BEEF-vdW run on cubic strontium aluminum niobate [Fm3̄m] (remark: doubtful) finished: hole eff. mass (directional harmonic avg.) = 1.192 m₀